First-principles data

Formula  Case  Theory  Remark  ²⁷Al isotropic hyperfine coupling constant [MHz]  ²⁷Al anisotropic hyperfine constant b (A∥ = a + 2b) [MHz]
sapphire (alumina)  Cu replacing Al, charge +1, spin 1/2, about C1 symmetry, nucleus: Al with 6 O at 1.84 to 1.96 Å, 2.81 Å from the atom with the most spin  r2SCAN on HSE06 geometries  the isotropic part lacks core polarization  -7.38  0.52